At the r2SCAN+rVV10 level, benzaldehyde adsorbed on Ru(0001), with a full layer of H in fcc hollows (intact molecule, surface coverage 0.99 nm^-2) shows a shortest nonbonded distance from adsorbate O to surface Ru of 3.60 Å.